First-principles data

hexagonal Ba3FeN3 (P6_3/m) by HSE06 => maximum local spin moment 1.940 μB